Simulation summary

Within r²SCAN+U+rVV10, tetragonal Rb2WOCl5 in #107 is found to have a mean electron effective mass of 4.00 electron masses. monoclinic TlCu3Se2 in #12 was studied in r2SCAN, where its mean Bader charge (Tl) equals 0.57 e, its mean Bader charge (Cu) equals 0.31 e and its mean Bader charge (Se) equals -0.75 e. orthorhombic CuHfSnS4 in #74 was studied in r2SCAN, where its mean Bader basin volume (Cu) equals 14.8 Å³, its mean Bader basin volume (Hf) equals 12.5 Å³, its mean Bader basin volume (Sn) equals 16.8 Å³ and its mean Bader basin volume (S) equals 25.7 Å³. Within r2SCAN, orthorhombic CaIrSb in #62 is found to have a formation energy of -0.8 eV per atom.